Simulation summary

(V_As + 2H) defect near the Al2O3/In0.5Ga0.5As(001) interface with cation termination of the In0.5Ga0.5As, 2.0 Å into the In0.5Ga0.5As from interface 1, its upper cation-terminated (001) face against Al2O3 by HSE06 (remark: one site in one model; the passivant doesn't stay bonded at the defect; its depth differs with its charge; this method missed its lab check) → isotropic In-115 hyperfine coupling of the atom with the most spin (charge state +4) 5778.9 MHz
near-interfacial V_O defect with one H atom added, a-SiO2 on a-InGaZnO4, 0.1 Å from interface 2 on the amorphous SiO2 side by HSE06 (remark: one site in one model; this method missed its lab check) → isotropic In-115 hyperfine coupling of the atom with the most spin (charge state -2) 8063.9 MHz